Calculated properties

With r2SCAN + spin-orbit coupling, we obtain for electrons in NbCoSi (Pnma) (remark: The undoped crystal's own electrons and holes change the coefficient by 10 μV/K or more up to 10²¹ per cm³ at 300 K, up to 10²¹ at 600 K and up to 10²¹ at 900 K, and the second set's often at heavier doping and lower temperature too. Those values, of which some even have their sign reversed, hang on the overlap, and on giving electrons and holes the same relaxation time) a thermoelectric power at room temperature and a carrier density of 1e+18 cm⁻³ of 9 uV/K, a thermoelectric power at room temperature and a carrier density of 1e+19 cm⁻³ of 9 uV/K, a thermoelectric power at room temperature and a carrier density of 1e+20 cm⁻³ of 9 uV/K and a thermoelectric power at room temperature and a carrier density of 1e+21 cm⁻³ of -2 uV/K.